Computed values

* 4H-SiC (P63mc), Cl on C's site next to Ti on Si's site, 4H polytype, charge -1, spin 1, on the quasi-cubic site of C and the quasi-cubic site of Si, about Cs symmetry, nucleus: C with 4 Si at 1.87 to 1.89 Å, 4.04 Å from the atom with the most spin, mean of 2 alike: hybrid DFT (HSE06) ¹³C Fermi contact term a 7.63 MHz, dipolar ¹³C hyperfine coupling constant T (A∥ = a_iso + 2T) 0.45 MHz, ∫(ρ↑ − ρ↓) dV over the atom's Voronoi cell 0.009 electrons, s-orbital spin population in the atom's PAW sphere 0.002 electrons, p-projected spin magnetization within the atom's PAW sphere 0.004 electrons
* diamond (carbon), nickel on a lattice site, charge +1, spin 1/2, about C2v symmetry, nucleus: C with 3 C at 1.51 to 1.52 Å and 1 Ni at 1.78 Å, 1.78 Å from the atom with the most spin, mean of 2 alike: r2SCAN on HSE06 geometries (remark: in a test radical the isotropic part was over 25% off the all-electron value) ¹³C Fermi contact term a -6.34 MHz, dipolar ¹³C hyperfine coupling constant T (A∥ = a_iso + 2T) -0.97 MHz